ωB97M-V//ωB97X-D3(BJ) run on splitting of a free NH2Br molecule into neutral NHBr and H fragments (remark: not checked against measurements) finished: bond dissociation energy at 0 K = 3.97 eV
r²SCAN-D4//ωB97X-D3(BJ) run on gas-phase dissociation GeCl3(OiPr) → GeCl2(OiPr) + Cl (remark: not checked against measurements) finished: bond dissociation energy at 0 K = 3.77 eV
CCSD(T)//ωB97X-D3(BJ) run on gas-phase dissociation W(NtBu) → W + NtBu (remark: not checked against measurements; some of this molecule's thresholds have a large triples correction; a ground state's spin is unsure) finished: bond dissociation energy at 0 K = 5.57 eV
B2GP-PLYP-D3(BJ)//ωB97X-D3(BJ) run on reaction MnI(CO)5(g) → MnI(CO)4(g) + CO(g) (remark: not checked against measurements) finished: bond dissociation energy at 0 K = 1.51 eV